compound & symmetry & method & remark & energy of mixing from Mo2Pt3Au3 and W2Pt3Au3 in the P4mm structure [meV/atom] \\
\hline
Mo-W-Pt-Au compound MoW$_3$Pt$_6$Au$_6$ & I4mm, no. 107 & MACE-MPA-0 (machine-learned potential) & doubtful: the cell and its end members may not have kept one structure & -0.318 \\